Simulation summary

Q: What does optB86b-vdW give for a neutral Ni vacancy (4-fold site) in AgNi5Te8 (I-4m2) (28-atom cell)?
A: The density of states within about 0.4 eV of the Fermi level is 0.633 states/eV per atom.

Task: estimate the BLYP result for Cd at the Ti position (3-fold site) in AlTi4N3 (P6_3/mmc, hexagonal) (Cd doping level: 12.5%).
Answer: theoretical gap between filled and empty levels 0.000 eV

Q: What does DFT (PBEsol) give for SrCa3Ag4 (P4/mmm)?
A: The theoretical band gap is 0.00 eV.

Q: What does DFT (r2SCAN) give for the (0001) surface of CrAl3 (P63/mmc) (6.8 Å film) (remark: doubtful)?
A: The work function is 4.27 eV.

Task: estimate the hybrid DFT (HSE06) result for a 2D slab of CoMn2O6 (remark: not the ground state).
Answer: largest spin moment on one atom 2.793 μB

Task: estimate the DFT (PBEsol) result for As substituting for P in LiEuPSe4 (Ama2) (25% As) (remark: doubtful: the run may have ended in a false, metastable or unconverged electronic or spin state).
Answer: mean distance from the doped site to its 4 nearest neighbours 2.403 Å

Task: estimate the HISS result for Cu5Ni2Pt(100) (I4/mmm, tetragonal) (slab thickness = 9.0 Å) (remark: doubtful).
Answer: density of states within about 0.2 eV of the Fermi level 0.252 states/eV per atom

Q: What does DFT (r2SCAN) give for PtCaGe (P-62m, hexagonal)?
A: The density of states within about 0.2 eV of the Fermi level is 0.375 states/eV per atom.

Q: What does optB88-vdW give for a neutral Pt antisite on the Bi site (site 1 of 2) in Bi5PtSr8 (I-4, tetragonal) (periodic cell with 28 atoms)?
A: The density of states within about 0.4 eV of the Fermi level is 0.501 states/eV per atom.

Task: estimate the PET-OMat-S (machine-learned potential) result for a neutral Co-on-Ti antisite in Ti4Co7Si6 (Im-3m) (34-atom cell, from the pure elements).
Answer: formation energy 2.27 eV

Q: What does DFT (LDA) give for Cu substituting for Ca in K2NiF4-type Ca2SiO4 (I4/mmm) (1 in 10)?
A: The net spin moment of the cell is 1 μB and the largest spin moment on one atom is 0.480 μB.

Q: What does GAM give for Sc4HfN5 (Immm)?
A: The density of states within about 0.2 eV of the Fermi level is 0.143 states/eV per atom.

Task: estimate the DD-RSH-CAM result for Ga at the W position in sanmartinite (WZnO4) (1 of 4 replaced).
Answer: theoretical gap between filled and empty levels 0.000 eV, net spin moment of the cell 3 μB and largest spin moment on one atom 0.796 μB

Task: estimate the hybrid DFT (HSE06) result for a neutral vacant Sr site in Sr3Ga3Ge2TaO14 (P321, trigonal) (periodic cell with 46 atoms).
Answer: theoretical widest gap near the Fermi level 3.804 eV, theoretical gap between filled and empty levels 1.138 eV, net spin moment of the cell 2 μB and largest spin moment on one atom 0.491 μB

Task: estimate the DFT (PBEsol) result for Pd4Pt2Fe4CrMn (P-1, triclinic).
Answer: density of states within about 0.4 eV of the Fermi level 0.988 states/eV per atom, spin polarisation near the Fermi level -5.44 %, largest spin moment on one atom 3.571 μB and energy of mixing from MnFe2PtPd2 and CrFe2PtPd2 in the C2/m structure 1.623 meV/atom

Q: What does DFT (r2SCAN) give for Hf at the Ti position in PdTiGe (P-62m, hexagonal) (Hf doping level: 11.1%)?
A: The lattice constant a is 6.614 Å, the lattice constant c is 3.735 Å, the mean distance from the doped site to its 11 nearest neighbours is 2.881 Å and the change in volume per atom is 0.909 %.

Task: estimate the MACE-MPA-0 (machine-learned potential) result for Sc at the Ca position (site 3 of 3) in Ga2Ca5N4 (P2_1/c, monoclinic) (1 of 20 replaced).
Answer: substitution energy -1.00 eV

Q: What does hybrid DFT (HSE06) give for the (001) surface of CaLaSi2 (Cmcm) (9.8 Å film)?
A: The work function is 3.75 eV.

Task: estimate the r2SCAN+rVV10 result for Sn substituting for Sb in AgCu2SbSe4 (I-42m) (1 in 4).
Answer: density of states within about 0.4 eV of the Fermi level 0.339 states/eV per atom

Task: estimate the BEEF-vdW result for Au5YLa4 (P4/mmm, tetragonal) (remark: doubtful: it includes the strain energy of another functional's geometry).
Answer: formation energy -0.79 eV per atom

Q: What does hybrid DFT (HSE06) give for Hg2Cd3S4Se(100) (I-4m2, tetragonal) (slab thickness = 6.3 Å)?
A: The mean distance to the nearest neighbour is 2.508 Å, the distance between the film's outermost nuclei is 4.703 Å and the shortest distance between two atoms is 2.464 Å.

Task: estimate the HISS result for Sn2Pd4Ca3(010) (C2/m, monoclinic) (slab thickness = 6.8 Å) (remark: doubtful: it includes the strain energy of another functional's geometry).
Answer: surface energy 1.01 J/m²

Q: What does DFT (LDA) give for Ni4Nb(001) (Imma, orthorhombic) (slab thickness = 12.2 Å)?
A: The theoretical band gap is 0.00 eV.

Q: What does MS-PBEl give for InFrO2(110) (I-42d, tetragonal) (slab thickness = 6.7 Å)?
A: The electron affinity is 2.49 eV.